cubic barium metatitanate in Pm-3m, uniaxial strain ε = -1.2% along [110]; DFT-PBEsol; energy difference ΔE with respect to the unstrained lattice: 1.627 meV/atom; σ (uniaxial, tension positive): -3.614 GPa